First-principles data

Compound, Symmetry, System, Theory, Remark, Result
Nb2La2CaBa3O12, Pm, -, hybrid DFT (HSE06), doubtful: the cell and its end members may not have kept one structure, energy of mixing from Ba2LaNbO6 and Ca2LaNbO6 in the C2/m structure 19.49 meV/atom
Mo2Zr2C3, P-1, "B_{C} defect (next to 3 Mo and 3 Zr), 1 out of 15", hybrid DFT (HSE06), -, substitution energy 0.34 eV
MgSr3Ba4Si4, Pm, -, DFT (r2SCAN), -, mean distance from Sr to its 4 nearest neighbours 3.210 Å; mean distance from Mg to its 4 nearest neighbours 3.046 Å
RhU2C2, I4/mmm, -, DFT-PBEsol, -, net magnetic moment 0.31 μB/atom
GaInP2, P-4m2, "Va_{P}^0 defect (site 4 of 4), relative to the pure elements, supercell of 32 atoms", SevenNet-l3i5 (machine-learned potential), "doubtful: the cell, or its vacuum, may be too small for this result", formation energy 2.62 eV
YScAl2N4, R3m, "(11-20) surface, 4.7 Å film", rev-vdW-DF2, -, calculated smallest direct gap 1.132 eV
PdIn, P213, "(001) surface, 5.2 Å film", DFT-PBEsol, -, surface energy 1.06 J/m2
ScYN2, I41/amd, -, AM05, -, calculated band gap 0.00 eV